First-principles data

When Ga₆PAs₅ (Cm) (-1% equibiaxial strain in (010)) is calculated with r2SCAN meta-GGA, the lattice parameter a is 6.825 angstrom, the cell length b is 12.01 angstrom, the lattice constant c is 6.824 angstrom, the mass density is 5.190 g/cm^3, the average nearest-neighbor distance ⟨dNN⟩ is 2.401 angstrom and the shortest P nearest-neighbour distance is 2.362 angstrom. We ran HSE06 hybrid DFT on MgCd₃S₂Se₂ (Fmm2) and found that its lattice parameter a is 8.423 angstrom, its cell length b is 8.440 angstrom, its lattice constant c is 11.92 angstrom, its mass density is 4.575 g/cm^3 and its average nearest-neighbor distance ⟨dNN⟩ is 2.527 angstrom. When PdPtCu₄Zn₆ (I4/mmm) is calculated with r2SCAN meta-GGA (remark: doubtful: the k-mesh, or the interpolation on it, may be too coarse), the lattice parameter a is 4.215 angstrom and the lattice constant c is 17.55 angstrom. We ran GGA-PBEsol on FePdS₂ (P6̄m2) (under an applied pressure of 8 GPa) and found that its lattice parameter a is 2.973 angstrom, its mass density is 6.814 g/cm^3, its average nearest-neighbor distance ⟨dNN⟩ is 2.206 angstrom, its shortest Pd nearest-neighbour distance is 2.234 angstrom, its longest center-to-vertex distance in the Pd coordination polyhedron is 2.234 angstrom and its change in cell volume is -6.116 %.